Calculated properties

When titanium in an interstitial position (Ti_i) in trigonal tellurium is calculated with hybrid DFT (HSE06) (remark: a lower state may be missing; a charge may not be stable; a further charge may be stable; this method missed its lab check), the maximum stable charge state is 3 e.